DFT results

| Formula | System | Method | Remark | Result |
|---|---|---|---|---|
| otherwise H-terminated Si(001)-(2×1) | reaction SiCl4(g) → SiCl3* + Cl* (dissociative adsorption) at the two atoms of one dimer (bare Si and bare Si), 2.36 nm² simulation cell | transition-state theory on HSE06-D3(BJ)//r²SCAN+rVV10 | r2SCAN+rVV10 missed its lab check on barriers | log10 of the gas-surface reaction rate in s⁻¹ per free site at a reactant gas pressure of 1 Torr and 400 °C 2.8; log10 of the gas-surface reaction rate in s⁻¹ per free site at a reactant gas pressure of 1 Torr and 600 °C 2.6; log10 of the gas-surface reaction rate in s⁻¹ per free site at a reactant gas pressure of 1 Torr and 800 °C 2.5; log10 of the gas-surface reaction rate in s⁻¹ per free site at a reactant gas pressure of 1 Torr and 1000 °C 2.5; log10 k (s⁻¹) for barrier crossing from the adsorbed state, 400 °C 9.8; log10 k (s⁻¹) for barrier crossing from the adsorbed state, 600 °C 10.3 |
| amorphous SiO2 surface with an OH density of 4.1 nm⁻² | reaction O-H* + SiCl4 → O-SiCl3* + HCl (first ligand exchange), 1.45 nm² simulation cell | transition-state theory on HSE06-D3(BJ)//r²SCAN+rVV10 | r2SCAN+rVV10 missed its lab check on barriers; one patch of a glass that a learned potential made | log10 of the gas-surface reaction rate in s⁻¹ per free site at a reactant gas pressure of 1 Torr and 100 °C -7.0; log10 of the gas-surface reaction rate in s⁻¹ per free site at a reactant gas pressure of 1 Torr and 200 °C -5.5; log10 of the gas-surface reaction rate in s⁻¹ per free site at a reactant gas pressure of 1 Torr and 300 °C -4.5; log10 of the gas-surface reaction rate in s⁻¹ per free site at a reactant gas pressure of 1 Torr and 400 °C -3.8; log10 k (s⁻¹) for barrier crossing from the adsorbed state, 100 °C -5.8; log10 k (s⁻¹) for barrier crossing from the adsorbed state, 200 °C -2.3 |